Calculated properties

tetragonal Y2MgCu2 (P4/mbm, tetragonal) was studied in r²SCAN, where its formation enthalpy equals -0.2 eV atom⁻¹. Within a calculation of effective masses (r2SCAN on HSE06's structure, without spin-orbit coupling), orthorhombic TlCuO (Cmcm, orthorhombic) is found to have a mh* along the lightest direction of 0.672 m0, an effective hole mass mh* along the direction of largest mass of 25.738 m0 and a separation ΔE between the top valence band and the next lower band at the hole band edge of 0.20 eV.